DFT results

Within r2SCAN on r2SCAN+rVV10 geometries, a surface Pt atom (bonded to 9 Pt, and to N of the adsorbate; 0.2 Å above the adsorbate-free surface's top heavy atom) beside intact adsorbed pyridine on bare Pt(111) (coverage 0.94 per nm²) is found to have a Bader effective charge of platinum in the ground state of 0.14 e and a Bader charge of Pt with the core hole (hole charge included) of 0.17 e.